DFT results

According to r2SCAN+rVV10, a free-standing (10-11) film of 6 cation layers cut from hexagonal (P-3m1) La2O3 (indexed on a 3.9 × 3.9 × 6.1 Å cell, 2×1 cell, with 5 H2O taken up on each face per 55 Å² cell) (remark: not checked against measurements) has a surface stress along the cell's 7.86 Å edge (positive if tensile) of 1.42 N/m, a surface stress perpendicular to the cell's 7.86 Å edge (positive if tensile) of 0.62 N/m and a magnitude of the shear surface stress along the cell's 7.86 Å edge of 0.33 N/m.